Computed values

Cu substituting for Al at the metastable form of the coincidence interface of Al-terminated θ-CuAl2(001) with Ta-terminated WC-type TaN(0001), 1 antisite/1.08 nm², 3:15 surface-cell match, twist angle 15°, strain in TaN of 0.1% and -3.7% by r²SCAN (remark: not checked against measurements; an idealized interface, with no sites tried inside the TaN; the clean interface may be only metastable; the host has moments that may be an artifact; the conductor would break within itself first; the fracture surfaces are metastable) -> free-surface segregation energy from a substitutional site in bulk CuAl2 (negative if bound) (antisite atom on the TaN fracture surface) -1.04 eV
S substituting for Cu at the coincidence interface of Al-terminated θ-CuAl2(001) with two sheets of graphene, 1 solute atom/1.08 nm², supercell matching 3:20 surface cells, rotation θ = 15°, ε(graphene) = 3.5%, -0.4% by r2SCAN+rVV10 (remark: not checked against measurements; an idealized interface, with no sites tried inside the graphene) -> EFS^seg, bulk CuAl2 substitutional site to CuAl2 fracture surface (negative if bound) -2.10 eV